Simulation summary

Mg6HgTe7 (R3m) was studied in GGA-PBE, where its mean atomic volume equals 35 Å³/atom.
Ta3VO10 (Pm) was studied in r²SCAN, where its mean atomic volume equals 13 Å³/atom.
Hf2SnPtS8 (P2/m) (-0.8% uniaxial strain along [100]) was studied in HSE06@PBE, where its theoretical Eg^dir equals 1.585 eV.
Within TPSS, In3Ag5O4 (C2/m) (on the lattice of In3Na5O4) is found to have a density of states N(E) averaged over approximately EF ± 0.4 eV of 0.263 states/eV per atom.
fluorite-type CoSi2 (Fm-3m) was studied in LDA, where its wavenumber of the lowest-lying optical phonon at the Brillouin zone centre (negative if imaginary) equals 345.3 cm^-1.
Within r²SCAN, SrMnSi2O6 (C2/c) is found to have a max. atomic spin moment ms of 4.570 μB.
PdCoNi (P-6m2) was studied in LDA (VWN), where its net magnetization equals 1.0 μB per atom.
Au3Ag5 (Pm) was studied in GGA-PBEsol, where its mean atomic volume equals 17 Å³/atom.
Within WC, Li2La2Ti3Se10 (I4/mmm) (at 4 GPa) is found to have a theoretical Eg of 0.0 eV.
Within LDA, RhBi2 (P21/c) (+3% biaxial strain in the (001) plane, other dimensions held) is found to have a density of states N(E) averaged over approximately EF ± 0.4 eV of 0.437 states/eV per atom.
Within HSE, Li3Fe3PdO8 (R-3m) is found to have a max. atomic spin moment ms of 4.197 μB.
Within GGA-PBE, beta-manganese dioxide (remark: not the ground state) is found to have a net magnetization of 1.0 μB per atom.
Within LDA, CoNi3Si8 (Cmmm) (+0.5% biaxial strain in the (001) plane) is found to have a density of states N(E) averaged over approximately EF ± 0.4 eV of 0.202 states/eV per atom.
Within GGA-PBEsol, CuCoNi2Al4 (Pmmm) (+1% uniaxial strain along [010]) is found to have a density of states N(E) averaged over approximately EF ± 0.2 eV of 0.457 states/eV per atom, a strain energy per atom of 0.365 meV/atom and a uniaxial normal stress (compression negative) of 1.075 GPa.
Within SevenNet-0 (machine-learned potential), ordered W0.6Mo0.4C (Cm) (+0.75% biaxial strain in the (100) plane) is found to have a mean atomic volume of 11 Å³/atom.
ZrAu2 (I4/mmm) was studied in SCAN, where its density of states N(E) averaged over approximately EF ± 0.2 eV equals 0.485 states/eV per atom and its Fermi-surface average of vF equals 2.923 10⁵ m/s.